According to DFT-PBEsol, cubic sodium orthoantimonate (space group P-43n) (under biaxial strain of +2% in the (111) plane, other dimensions fixed) has a harmonic mean of the directional hole effective masses of 3.296 mₑ, an energy relative to the unstrained structure of 2.835 meV per atom and an average of the two in-plane principal stresses (tension taken as positive) of 1.690 GPa. At the DFT-PBEsol level, monoclinic ZrHfBaCaO6 (space group Pm) (under uniaxial strain of +2% in the [100] direction) (remark: doubtful) shows a harmonic mean of the directional hole effective masses of 2.074 mₑ. At the DFT (LDA) level, monoclinic Ge4SSeTe2 (space group Pm) shows a harmonic mean of the directional hole effective masses of 0.520 mₑ. According to DFT-PBEsol, Na2LaYO4 (space group C2/m) has a harmonic mean of the directional hole effective masses of 1.422 mₑ.